At the r2SCAN+rVV10 level, amorphous hafnium aluminum oxide (Al/(Hf+Al) = 0.17) (remark: a learned potential made the glass) shows an electronic dielectric constant of 4.20 and a relative permittivity ε_r (static) of 18.9.
At the r2SCAN+rVV10 level, amorphous Si₀.₅₃₅N₀.₄₆₅:H (14 at.% H, mass density 2.864 g cm⁻³) (remark: a learned potential made the glass; this method failed its lab check; its conductivities tend to be low) shows a thermal conductivity at 100 K from Allen-Feldman theory of 0.458 W m-1 K-1, a thermal conductivity at 150 K from Allen-Feldman theory of 0.711 W m-1 K-1, a thermal conductivity at 200 K from Allen-Feldman theory of 0.896 W m-1 K-1, a thermal conductivity at 250 K from Allen-Feldman theory of 1.03 W m-1 K-1, a thermal conductivity at 400 K from Allen-Feldman theory of 1.26 W m-1 K-1 and a thermal conductivity at 500 K from Allen-Feldman theory of 1.34 W m-1 K-1.
At the r2SCAN+rVV10 level, amorphous As–Se (36 at.% As and 64 at.% Se) (remark: a learned potential made the glass; this method failed its lab check; its conductivities tend to be low) shows a κ_AF(300 K) of 0.150 W m-1 K-1 and a thermal diffusivity D at T = 300 K of 0.112 mm²/s.
At the r2SCAN+rVV10 level, amorphous Ge–Te–Se (14 at.% Ge, 39 at.% Te and 47 at.% Se) (remark: a learned potential made the glass) shows a harmonic c_V at 100 K of 0.194 J/(g K), a harmonic c_V at 150 K of 0.222 J/(g K), a harmonic c_V at 200 K of 0.236 J/(g K), a harmonic c_V at 250 K of 0.243 J/(g K), a harmonic c_V at 300 K of 0.247 J/(g K) and a harmonic c_V at 400 K of 0.251 J/(g K).